Relaxed structures from a DFT study of F on C's site next to Si on C's site in SiC (P63mc); 4H polytype, on the C site with 4 Si at 1.89 Å

They can include metastable forms, forms that only their symmetry keeps from distorting, and reference structures, such as a clean host or a free molecule. Many lattices were held, and may come from another functional. Learned potentials proposed many of the starting structures, and made any amorphous part.

A supercell with the defect (78 C, 1 F and 81 Si atoms, charge +1), relaxed in r2SCAN:
160
Lattice="-6.1558 10.6622 0 7.6948 -2.6655 -10.0772 -12.3116 -5.3311 0" pbc="T T T"
Si -3.06 -5.334 -10.065
Si 0.008 -5.33 -10.07
Si 1.557 -2.672 -10.075
Si -6.17 0.005 -10.058
Si 6.15 -0.001 -10.075
Si -7.697 2.671 -10.073
Si -1.526 2.666 -10.062
Si 4.598 2.669 -10.055
Si -1.496 -2.677 -10.022
Si -3.045 0.007 -10.028
Si 0.038 -0.011 -10.042
C -6.172 -5.319 -8.198
C -3.06 -5.326 -8.191
C -7.707 -2.659 -8.177
C -4.614 -2.662 -8.189
C -1.521 -2.673 -8.151
C 1.539 -2.668 -8.188
C 4.59 -2.654 -8.234
C -9.227 0.013 -8.204
C -6.149 0.013 -8.18
C -3.08 0.012 -8.159
C 0.011 -0.006 -8.166
C 3.075 0.002 -8.192
C -10.772 2.681 -8.214
C -7.694 2.668 -8.18
C -4.615 2.66 -8.193
C -1.539 2.662 -8.186
C 1.537 2.658 -8.206
C -6.153 5.328 -8.183
C -3.085 5.33 -8.208
C -0.002 5.322 -8.221
Si -0.035 7.122 -7.671
Si -4.62 -6.179 -7.618
Si -6.162 -3.541 -7.565
Si -7.694 -0.88 -7.557
Si 4.606 -0.883 -7.575
Si -9.235 1.782 -7.579
Si 0.002 1.778 -7.554
Si 3.072 1.777 -7.557
Si -7.69 4.443 -7.55
Si -4.617 4.44 -7.561
Si -1.558 4.434 -7.593
Si 1.558 4.432 -7.604
Si -3.086 7.104 -7.576
Si -3.075 -3.555 -7.549
Si 0.009 -3.561 -7.54
Si -4.614 -0.89 -7.549
Si -1.533 -0.891 -7.541
Si 1.544 -0.893 -7.549
Si -6.153 1.781 -7.547
Si -3.076 1.783 -7.542
C -12.374 1.816 -5.811
C -7.713 -6.208 -5.678
C -3.084 -3.575 -5.651
C -9.239 -3.547 -5.665
C -6.167 -3.535 -5.672
C -10.738 -0.898 -5.729
C -7.694 -0.867 -5.665
C -4.61 -0.897 -5.661
C -1.539 -0.896 -5.654
C 1.535 -0.89 -5.658
C -6.156 1.776 -5.657
C -3.074 1.778 -5.653
C 0.001 1.781 -5.66
C -7.698 4.434 -5.658
C -4.619 4.439 -5.666
C -1.566 4.437 -5.712
C -10.794 4.492 -5.735
C -6.16 7.098 -5.653
C -3.099 7.107 -5.679
C -9.271 1.805 -5.629
Si -10.856 2.712 -5.372
Si 0.005 5.347 -5.291
Si -6.187 -5.301 -5.069
Si -1.589 8.013 -5.079
Si -4.617 -2.674 -5.037
Si -1.546 -2.68 -5.037
Si -7.704 -2.649 -5.043
Si -9.234 0.005 -5.028
Si -6.139 -0.004 -5.039
Si -3.072 -0.004 -5.037
Si -0.003 0 -5.037
Si 3.064 0.013 -5.042
Si -7.682 2.672 -5.021
Si -4.608 2.667 -5.033
Si -1.532 2.673 -5.038
Si 1.539 2.671 -5.042
Si -9.242 5.302 -5.037
Si -6.157 5.324 -5.036
Si -3.084 5.336 -5.045
Si -4.633 7.997 -5.039
F -11.374 3.034 -3.674
C -9.253 -5.311 -3.155
C -4.609 -2.706 -3.152
C -7.691 -2.649 -3.154
C -6.079 -0.029 -3.157
C -3.06 -0.02 -3.154
C -0.005 -0.007 -3.15
C -13.973 2.74 -3.171
C -6.178 5.313 -3.151
C -3.136 5.34 -3.152
C -12.36 5.379 -3.164
C -7.72 7.953 -3.153
C -4.657 7.996 -3.152
C -10.735 -2.693 -3.15
C -9.1 -0.013 -3.142
Si -12.146 0.203 -3.136
C -7.598 2.627 -3.142
C -4.579 2.662 -3.149
C -1.533 2.658 -3.147
C -9.287 5.195 -3.142
Si -10.771 -4.449 -2.524
Si -7.731 -4.4 -2.518
Si -12.273 -1.899 -2.451
Si -9.215 -1.77 -2.503
Si -6.133 -1.797 -2.521
Si -3.082 -1.799 -2.528
Si -7.575 0.851 -2.517
Si -4.577 0.883 -2.526
Si -1.54 0.878 -2.527
Si -6.108 3.544 -2.514
Si -15.475 3.601 -2.522
Si -3.061 3.564 -2.514
Si -12.568 3.691 -2.506
Si -10.778 6.18 -2.514
Si -7.729 6.16 -2.524
Si -4.664 6.219 -2.519
Si -6.188 8.871 -2.526
Si -14.036 1.01 -2.442
Si -9.128 3.39 -2.4
Si -10.321 1.155 -2.332
C -12.293 3.538 -0.669
C -10.765 -4.439 -0.63
C -12.301 -1.802 -0.574
C -9.222 -1.773 -0.612
C -6.15 -1.783 -0.628
C -13.883 0.91 -0.569
C -7.668 0.883 -0.616
C -4.611 0.892 -0.638
C -1.54 0.89 -0.633
C -6.139 3.549 -0.624
C -15.394 3.566 -0.628
C -3.07 3.565 -0.622
C -13.85 6.22 -0.622
C -10.766 6.205 -0.624
C -7.698 6.207 -0.636
C -4.626 6.224 -0.625
C -9.236 8.879 -0.638
C -6.162 8.886 -0.634
C -10.703 0.9 -0.512
C -9.188 3.556 -0.544
Si -12.3 0.003 -0.006
Si -3.086 0.001 -0.031
Si 0.004 0.006 -0.027
Si -4.606 2.665 -0.003
Si -12.303 5.338 -0.001
Si -6.158 5.323 -0.009
Si -10.772 7.992 -0.013
Si -7.699 7.986 -0.028
Si -4.621 8.004 -0.012
